ZnCd₃S₃Se (space group P4/mmm, No. 123) by MS2 (remark: doubtful: it includes the strain energy of another functional's geometry) => formation energy -0.49 eV per atom
Mo₃Nb₂Ta (space group I4/mmm, No. 139), ordering with I4/mmm symmetry, 67% of pairs unlike by LDA (remark: doubtful: it includes the strain energy of another functional's geometry) => formation energy -0.14 eV per atom
OsAsP (space group P2/m) by PBEsol => formation energy -0.38 eV per atom
Zn₄CdMgO₆ (space group Cm, No. 8) by PBEsol => formation energy -1.61 eV per atom
ZrMnPd6 (space group P4/mmm) by HSE06 (remark: doubtful: it includes the strain energy of another functional's geometry) => formation energy -0.78 eV per atom
Ga₃InPAs₃ (space group Pmm2, No. 25) by vdW-DF-C09 => formation energy -0.28 eV per atom
Zn₂Ge (space group Fm-3m, No. 225) by rSCAN (remark: doubtful: it includes the strain energy of another functional's geometry) => formation energy 0.09 eV per atom
Co3Ni2AgIn2 (space group R3m) by HSE06 => formation energy -0.02 eV per atom
La2Pt3Pd4 (space group Fmmm) by r2SCAN => formation energy -0.84 eV per atom
TiMnFe2Ir2Al2 (space group I-4) by rMS-RPBEl (remark: doubtful: it includes the strain energy of another functional's geometry) => formation energy -0.59 eV per atom
Ti₂CaBaO₆ (space group Amm2, No. 38) by r2SCAN => formation energy -3.44 eV per atom
BiInO3 (space group Pcca) by SevenNet-l3i5 (machine-learned potential) => formation energy -1.35 eV per atom
Sn₇SSe₅Te (space group R3m, No. 160) by r2SCAN => formation energy -0.38 eV per atom
Tl₄SrBaSe₄ (space group P2/m, No. 10) by r2SCAN+rVV10 => formation energy -1.20 eV per atom
CoTi₂Si₂ (space group P4/mbm, No. 127) by r2SCAN => formation energy -0.74 eV per atom
LiBeP (space group P63/mmc) by RPA@r2SCAN => formation energy -0.67 eV per atom
HfCa₂Se₄ (space group I4/mmm, No. 139) by HSE06 => formation energy -1.63 eV per atom
InAl₃Ga₂N₆ (space group P1, No. 1) by PBEsol => formation energy -0.93 eV per atom
SnVO₂ (space group R-3m, No. 166) by LDA (remark: doubtful: it includes the strain energy of another functional's geometry) => formation energy -1.94 eV per atom
SiPdGe (space group Pnma) by r2SCAN => formation energy -0.11 eV per atom
Sn₃FeMn₂ (space group Cmmm, No. 65) by r2SCAN (remark: doubtful) => formation energy -0.02 eV per atom
In₄AuPd₂ (space group C2/m, No. 12) by HSE06 => formation energy -0.46 eV per atom
WNa₄O₅ (space group I4, No. 79) by RPA@r2SCAN => formation energy -2.13 eV per atom
Ni₂CoFeMn₂ (space group P3m1, No. 156) by PET-OMat-S (machine-learned potential) => formation energy 0.05 eV per atom
Sb₃Al₂N₃P₂ (space group Cm, No. 8) by r2SCAN => formation energy -0.15 eV per atom
CdFe₆Si (space group R-3m, No. 166), FM by PBEsol => formation energy 0.01 eV per atom
Pb₄Ti₅ (space group I4/mmm, No. 139) by MACE-MPA-0 (machine-learned potential) => formation energy 0.09 eV per atom
PtRh₃Ca₂ (space group R-3m, No. 166) by HSE06 (remark: doubtful: it includes the strain energy of another functional's geometry) => formation energy -0.65 eV per atom
Bi₂ZnHf₆ (space group P-62m, No. 189) by r2SCAN => formation energy -0.24 eV per atom
Bi₆NbO₁₂ (space group R-3, No. 148) by SevenNet-l3i5 (machine-learned potential) => formation energy -1.45 eV per atom
CdK₂Ge (space group Cmcm, No. 63) by WC (remark: doubtful: it includes the strain energy of another functional's geometry) => formation energy -0.13 eV per atom
Pd₆CoCr (space group P4/mmm, No. 123) by HSE06 (remark: not the ground state; doubtful) => formation energy -0.26 eV per atom